Simulation summary

When ZrNbN2 (space group P3m1) (+2.25% shear strain between [1-100] and [0001]) is calculated with LDA, the density of states at the Fermi level is 0.806 states/eV per atom, the mean Fermi velocity is 2.711 10⁵ m/s, the energy relative to the unstrained cell is 0.888 meV/atom and the shear stress is 0.902 GPa.

When orthorhombic TiSiTe₂ (space group Pmm2) (under 3 GPa) is calculated with GGA-PBE, the density of states at the Fermi level is 0.516 states/eV per atom.

We ran r²SCAN on cubic aluminum (space group Fm3̄m) ((110) in-plane biaxial strain of -3.6%, no out-of-plane cell relaxation) and found that its density of states at the Fermi level is 0.346 states/eV per atom and its mean Fermi velocity is 14.96 10⁵ m/s.

When CuZnInSb2 (space group Pmmm) (at 1.5 GPa) is calculated with LDA (remark: doubtful), the density of states at the Fermi level is 0.439 states/eV per atom.

When Sr2IrNiO6 (space group I4/m) (at 16 GPa) is calculated with GGA-PBE (remark: doubtful), the density of states at the Fermi level is 0.323 states/eV per atom, the spin polarisation near the Fermi level is 24.24 % and the largest spin moment on one atom is 1.555 μB.

We ran optB88-vdW on hexagonal vanadium nitride (space group P6₃mc) (+0.5% equibiaxial strain in (0001)) and found that its density of states at the Fermi level is 0.514 states/eV per atom, its mean Fermi velocity is 2.166 10⁵ m/s, its energy relative to the unstrained cell is 0.402 meV/atom and its mean in-plane stress, positive in tension is 1.408 GPa.

When orthorhombic Nb₂SeC (space group Imm2) (with the lattice vectors of Nb₂SC) is calculated with GGA-PBEsol, the density of states at the Fermi level is 0.196 states/eV per atom and the mean Fermi velocity is 4.147 10⁵ m/s.

We ran r²SCAN on bcc gold and found that its density of states at the Fermi level is 0.282 states/eV per atom, its mean Fermi velocity is 14.64 10⁵ m/s, its elastic constant C11 is 147.1 GPa, its elastic constant C12 is 157.0 GPa and its elastic constant C44 is 56.24 GPa.

When tetragonal RbYMo₂O₆ (space group P4/mmm) (with the lattice vectors of RbYV₂O₆) is calculated with GGA-PBE, the density of states at the Fermi level is 0.321 states/eV per atom.

We ran GGA-PBEsol on V3Cu3Sn2 (space group P-6m2) and found that its density of states at the Fermi level is 0.761 states/eV per atom.

When rutile-type tungsten dioxide is calculated with GGA-PBE, the density of states at the Fermi level is 0.241 states/eV per atom.

When tetragonal PbFe₂SnO₆ (space group P4/mmm) is calculated with GGA-PBEsol (remark: doubtful), the density of states at the Fermi level is 0.385 states/eV per atom and the spin polarisation near the Fermi level is 11.25 %.